the gas-phase dissociative ionization e⁻ + MoCl5(OMe2) → MoCl5 + Me2O⁺ + 2 e⁻ by r2SCAN-D4//ωB97X-D3(BJ) (remark: not checked against measurements) => thermochemical threshold Eth(0 K) 10.10 eV
hydroxylated hexagonal La₂O₃(0001) (10.0 OH/nm²), N atom (in C6H16HfN2; bonded to 2 C and Hf; one of 2 alike) of the adsorbed product of the step O-H* + O-Hf(NEtMe)3* → (O)2Hf(NEtMe)2* + HNEtMe (earlier: Hf(NEtMe)4 binds at O-H and loses NEtMe as HNEtMe), coverage = 0.83/nm2 by r2SCAN+rVV10 (remark: one of several forms of this termination; the surface is metastable, as it has a lower form; the product may have lower forms) => N–C bond length 1.44 angstrom, N–Hf bond length 2.11 angstrom, vertical offset Δz from the highest non-H atom of the pre-adsorption surface 2.8 angstrom